First-principles data

Within GGA-PBEsol, InBiV2O8 [I-4m2, tetragonal] is found to have a volume of 13.2 Å³ per atom. Within LDA, Sr2ZnO2Br2 [C2/m, monoclinic] ((100) biaxial strain, ε = +0.5%) is found to have a volume of 20.5 Å³ per atom. Mg6SiAl [P4/mmm] was studied in PET-MAD-S 1.6 (machine-learned potential), where its volume equals 19.9 Å³ per atom. Al4N3Sb [Pm, monoclinic] was studied in GGA-PBEsol, where its volume equals 15.1 Å³ per atom. Within HSE06, CrB-type ZrAl is found to have a volume of 19.5 Å³ per atom. CuAgZnSnS4 [I-4] was studied in HISS, where its volume equals 21.4 Å³ per atom. Na3Tl2InO6 [C2/m, monoclinic] was studied in r²SCAN, where its volume equals 13.1 Å³ per atom. Within BEEF-vdW, ordered Ti2Sn0.5Ge0.5AsTe2 [I-42m, tetragonal] (external pressure of 3 GPa) is found to have a volume of 20.2 Å³ per atom.